Calculated properties

Crystal, Case, Functional, Remark, Result
"V-doped 4H-SiC (P6₃mc, 3.0×10²¹ cm⁻³, 6.25% of Si sites substituted)", "periodic array of neutral dopants, site beside 4 C (quasi-cubic), at the undoped r2SCAN lattice, no spin-orbit coupling", LAK on r²SCAN geometries, not checked against measurements, total magnetization per dopant atom 1 μB; atom-resolved magnetic moment M(V) 0.99 μB; magnetic moment μNN on the neighbors of V -0.12 μB
BAs (F-43m) with O on 1.56% of the As sites (5.7×10²⁰ cm⁻³), "periodic array of neutral dopants, at the undoped r2SCAN lattice, site symmetry mm2, no spin-orbit coupling", TASK on r²SCAN geometries, "not checked against measurements; another form is close in energy, and other methods may prefer it", total magnetization per dopant atom 1 μB; atom-resolved magnetic moment M(O) 0.02 μB; magnetic moment μNN on the neighbors of O 0.45 μB